Computed values

A sheet of WMoS4 (+1.5% uniaxial strain along a shortest lattice vector) was studied in GGA-PBEsol, where its E<sub>strain</sub> equals 2.527 meV/atom and its uniaxial stress as force per unit width (positive for tension) equals 1.977 N/m.